Computed values

According to DFT (PBE), a nanosheet of rhombohedral BiSbSe3 in R3m (1-layer-thick film) has an electron affinity of 4.9 eV.

According to DFT (PBEsol), rhombohedral PbCdTe2(11-20) surface in R-3m (8.8 Å thick film) has an electron affinity of 4.2 eV.

At the HSE06 hybrid DFT level, gallium(III) arsenide(110) surface (22.0 Å thick film) shows an electron affinity of 3.8 eV. Experiment gives it an electron affinity of 4.07 eV (single crystal, (110) face, photoelectric threshold minus gap).

According to DFT (PBE), pyrite-type osmium disulfide(001) surface (11.3 Å thick film) has an electron affinity of 4.6 eV.

According to DFT (PBE), the (110) surface of zircon-type LuVO4 in I41/amd (10.0 Å film) has an electron affinity of 4.9 eV.

At the PW91 level, monoclinic RbAgHfTe3(001) surface in P21/m (10.0 Å thick film) shows an electron affinity of 4.2 eV.

According to HSE06@PBE, a nanosheet of Pb4SeS3 has an electron affinity of 2.6 eV.

At the PBE+D3(BJ) level, a nanosheet of beta-gallium(II) sulfide (1-layer-thick film) shows an electron affinity of 3.7 eV.